{"compound": "amorphous Ga-Zn oxide (Ga:Zn = 2:1)", "system": "O vacancy (charge +1; the missing O was bonded to 1 Ga and 2 Zn; nearest metals Zn at 1.5 Å, Ga at 2.0 Å, Zn at 2.8 Å, Ga at 3.0 Å and Zn at 3.1 Å)", "method": "LAK on r2SCAN geometries", "remark": "not checked against measurements; a learned potential made the glass; this form is never the stable one in HSE06", "In, Ga and H hyperfine-induced ESR width (SD of the full spectrum about its centre) [mT]": 25.6, "standard deviation of the complete electron paramagnetic resonance line shape from hyperfine coupling to all indium, gallium and hydrogen nuclei but the single largest contributor [mT]": 1.9, "fractional spin participation ratio in a supercell of approximately 170 atoms": 0.046}
{"compound": "gas-phase electron-impact dissociative ionization ScI + e⁻ → I⁺ + Sc + 2e⁻", "method": "PBE0-D3(BJ)//ωB97X-D3(BJ)", "remark": "not checked against measurements; includes a large, rough spin-orbit shift; a ground state's spin is unsure", "minimum energy thermochemically required for the reaction at 0 K [eV]": 13.67}
{"compound": "LaF3(0001)", "system": "reaction La(THF)* + 3 F* → La vacancy + LaF3(THF)(g) at a top La atom (originally bonded to 9 F), 1.33 nm² surface cell", "method": "ωB97M-V//r2SCAN+rVV10", "remark": "not checked against measurements", "desorption energy of the etching product [eV]": 6.40}
{"compound": "gas-phase reaction Al(Me-amd)(CH3)2 → Al(CH3)2 + Me-amd", "system": "Me-amd: N,N'-dimethylacetamidinate", "method": "RPBE//PBE0-D3(BJ)", "remark": "not checked against measurements", "298 K enthalpy of reaction [kJ/mol]": 423.0}
{"compound": "amorphous Al2O3 with 7.2 OH per nm²", "system": "reaction O-H* + Mo(PhEt)2 → O-Mo(PhEt)(PhEt·H)* (Mo(PhEt)2 = bis(ethylbenzene)molybdenum) at a full inhibitor layer of acetylacetone (enol) (bound by Hacac + OH* → C5H7O2* + H2O; 3.6 per nm²), less one molecule per cell,, 1.11 nm² cell", "method": "optB88-vdW//r2SCAN+rVV10", "remark": "not checked against measurements; one patch of a glass that a learned potential made; the slab has a lower form", "reaction energy before product desorption, relative to the separated reactants [eV]": 0.95}
{"compound": "interstitial F in amorphous In-Ga-Zn oxide (In:Ga:Zn = 2:3:1)", "system": "at a site where it rests at charge -1 as a fluoride ion, with F bonded to Ga at 2.02 Å, Zn at 2.11 Å, Fermi level at the conduction band minimum, against ½F2", "method": "r²SCAN", "remark": "a learned potential made the glass; not checked against measurements; one site in one model", "formation energy in charge state -1 [eV]": -3.16}
{"compound": "4H-silicon carbide", "system": "Nb_Si, 4H polytype, quasicubic silicon site, +1 charge state", "method": "HSE06 (partly with r2SCAN force constants) + T-matrix", "remark": "not checked against measurements; the defect's scattering is probably a little low; a weak resonance can come from the cell's size; from a small supercell, whose images affect the defect strongly", "frequency of resonant phonon scattering [THz]": 4.6}
{"compound": "isolated He⁰–Rb⁰ atom pair", "system": "lowest-lying state found, measured from the free-atom dissociation limit", "method": "scalar-relativistic PBE0", "remark": "not checked against measurements", "interaction potential at an internuclear distance of 0.07 Å [eV]": 8898.4, "interaction potential at an internuclear distance of 0.1 Å [eV]": 5216.1, "interaction potential at an internuclear distance of 0.125 Å [eV]": 3629.3, "interaction potential at an internuclear distance of 0.15 Å [eV]": 2635.3, "interaction potential at an internuclear distance of 0.2 Å [eV]": 1517.1, "interaction potential at an internuclear distance of 0.25 Å [eV]": 960.8}